Simulation summary

| compound | symmetry | functional | remark | enthalpy of mixing ΔH$_{mix}$ with respect to pure Fm-3m rhodium and Fm-3m ruthenium [meV/atom] |
|---|---|---|---|---|
| RuRh | P4/mmm, tetragonal | optB86b-vdW | doubtful | -4.789 |